Computed values

Within DFT-r2SCAN, K3Mo4O12 in Im-3m is found to have a smallest eigenvalue of the plasma frequency tensor of 4.77 eV, a median-to-maximum ratio of the plasma frequencies along the three principal axes of 1, a solar absorptance of a flat surface of 42 %, a visible light transmittance of a film 10 nm thick of 97 %, a Q_LSP (−ε′/ε″) at 633 nm of 0.32 and an optical reflectance for 633 nm light of 32 %.

Within DFT-r2SCAN, Hf₄CN₃ in Pm-3m is found to have a smallest eigenvalue of the plasma frequency tensor of 7.52 eV, a median-to-maximum ratio of the plasma frequencies along the three principal axes of 1, a solar absorptance of a flat surface of 19 %, a visible light transmittance of a film 10 nm thick of 68 %, a Q_LSP (−ε′/ε″) at 532 nm of 3.09 and an optical reflectance for 532 nm light of 81 %.

Within DFT-r2SCAN, BaSF in P4/nmm is found to have a smallest eigenvalue of the plasma frequency tensor of 0.06 eV, a median-to-maximum ratio of the plasma frequencies along the three principal axes of 1, a solar absorptance of a flat surface of 37 %, a visible light transmittance of a film 10 nm thick of 96 %, a Q_LSP (−ε′/ε″) at 633 nm of 6.28 and an optical reflectance for 633 nm light of 66 %.

Within DFT-r2SCAN, Li16Cu5Al11 in I-43m is found to have a smallest eigenvalue of the plasma frequency tensor of 4.27 eV, a median-to-maximum ratio of the plasma frequencies along the three principal axes of 1, a solar absorptance of a flat surface of 30 %, a visible light transmittance of a film 10 nm thick of 59 %, a Q_LSP (−ε′/ε″) at 633 nm of 1.69 and an optical reflectance for 633 nm light of 68 %.